compound  space group  system  measured  functional  remark  result
trigonal ZrO2  P-3m1  -  -  G0W0 with the Bethe-Salpeter equation (from r²SCAN)  -  energy of the lowest direct exciton by G0W0 and the Bethe-Salpeter equation 5.69 eV; calculated binding energy of the exciton that the optical gap counts 0.92 eV
Ca3V2H4Si2O8  I41/acd  ion: Li, by: interstitial, directions: 1  -  a search for hops corrected in HSE06 (with a learned potential, which alone relaxed some or all structures)  here with no correction for the supercell's size  migration barrier for interstitial Li along the easiest path, by HSE06 2.43 eV
orthorhombic TiGe2O6  Pbcn  -  -  r²SCAN  -  density 5.55 g/cm³; energy above competing phases 26 meV/atom; cohesive energy 5.57 eV/atom
orthorhombic SrCuScS3  Cmcm  -  -  r²SCAN  -  shear modulus 34 GPa; Young's modulus 88 GPa
hexagonal Ag5Al  P-62m  (0001)-oriented surface  -  the study of adsorption in HSE06+D4 (starting from r²SCAN's structures)  on one of two sides that nearly tie  adsorption energy of CO by HSE06+D4 -0.43 eV; adsorption energy of H less that of CO by HSE06+D4 0.18 eV
Zn2TeSe  I-42d  -  -  HSE  -  volume 25.9 Å³/atom
Sc2Ge2O7  Fd-3m  -  -  HSE  -  calculated least direct gap 5.74 eV; calculated band gap with spin-orbit coupling 5.63 eV; density 5.23 g/cm³; energy above competing phases 20 meV/atom
triclinic Cu6Zn7Al4Se8S8  P1  -  -  r²SCAN  -  calculated band gap 1.25 eV
tetragonal Cs5As3O10  P41212  -  -  r²SCAN+rVV10  -  calculated band gap 4.19 eV
rhombohedral ScTa2N2  R-3m  (01-18)-oriented surface  -  r²SCAN  -  surface energy 2.32 J/m2
tetragonal NaLi3Ca2Zr2F16  P-4  -  -  HSE  -  calculated band gap 8.47 eV
rhombohedral YZrAs2  R-3m  -  -  GGA-PBEsol  -  magnetic moment 0.00 μB/atom
cubic PtCu6Ga  Fm-3m  -  -  r²SCAN  -  formation energy -0.13 eV/atom
tetragonal Ag2GaO4  I41/amd  (105)-oriented surface  -  r²SCAN  -  surface energy 0.68 J/m2
rhombohedral BO  R-3m  -  -  r²SCAN+D4  -  density 1.76 g/cm³; energy above competing phases 299 meV/atom
hexagonal Co5Ge2Bi  P63/mmc  -  -  r²SCAN+rVV10  -  shear modulus 30 GPa; Young's modulus 81 GPa
orthorhombic AlSiCN  Pca21  -  -  a search for surface states (r²SCAN)  may differ on a face or cut of like energy  calculated part of the gap that surface states fill 0.93 eV; calculated reach of filled surface states into the gap 0.00 eV; calculated reach of empty surface states into the gap 0.93 eV
hexagonal Ca5V3O13  P63/m  -  -  r²SCAN+U  -  volume 13.8 Å³/atom
monoclinic Li2Al2W3TeO16  P2  -  -  r²SCAN  -  density 6.80 g/cm³; energy above competing phases 45 meV/atom; cohesive energy 5.74 eV/atom
LiHg22Cd8CmS32  P-42m  -  -  r²SCAN+rVV10  -  formation energy -0.44 eV/atom
hexagonal MgFe6Ge6  P6/mmm  -  density = 7.3 g/cm³  r²SCAN  -  density 7.34 g/cm³; energy above competing phases 24 meV/atom; cohesive energy 4.13 eV/atom; states at Fermi level 0.25 per eV per atom
monoclinic PtW7F48  Pm  -  -  r²SCAN+rVV10  the magnetic order is undecided  magnetic moment 0.04 μB/atom
RuIr3Zn12  P-6m2  (11-20) surface  -  r²SCAN  -  work function 4.33 eV
orthorhombic LiBC  Cmce  -  -  r²SCAN  -  magnetic moment 0.00 μB/atom
BaSrPd  R3m  -  -  r²SCAN+rVV10  -  density 4.41 g/cm³; energy above competing phases 33 meV/atom; cohesive energy 3.27 eV/atom; states at Fermi level 0.36 per eV per atom
monoclinic Al2Te3  Cc  -  Al2Te3 (hexagonal, P63mc): band gap = 2.3 eV; Al2Te3 (wurtzite, P63mc): optical gap = 2.2 eV (300 K)  HSE  -  calculated least direct gap 2.30 eV; calculated band gap with spin-orbit coupling 2.01 eV
CaFeO2  R-3m  -  -  r²SCAN  -  magnetic moment 0.00 μB/atom
Sc5Pd4Pt5ZnSn4  I-4  -  -  r²SCAN  -  magnetic moment 0.00 μB/atom
Y3BO6  Cmc21  -  -  r²SCAN  -  magnetic moment 0.00 μB/atom
PdGaSn  F-43m  (111) surface  -  GGA-PBEsol  -  surface energy 0.84 J/m2
chalcopyrite BeSiN2  I-42d  -  BeSiN2 (wurtzite, P63mc): density = 3.24 g/cm³ (X-ray density)  r²SCAN  -  density 3.25 g/cm³; cohesive energy 5.91 eV/atom
orthorhombic CsPrTeBr2  Pnma  -  -  r²SCAN+rVV10  -  density-of-states mass of the electrons 1.29 mₑ; density-of-states mass of the holes 2.68 mₑ; electrons' least distance to the next band, among the states near their edge 0.00 eV; electron mass in the lightest direction 0.38 mₑ; electron mass in the heaviest direction 7.28 mₑ; distance from the electrons' edge to the other spin's 0.00 eV